DFT results

formula	symmetry	case	method	mean nearest-neighbour distance [Å]	extent of the slab's atomic coordinates along the surface normal [Å]	minimum nearest-neighbour distance [Å]
ordered In0.4Ga0.6P0.8As0.2	Imm2, #44	(100) face, 8.0 Å thick film	PBEsol	2.407	6.816	2.324